Within PET-OMat-S (machine-learned potential), BaNiSn2 (R-3m) is found to have a volume of 28 Å³/atom.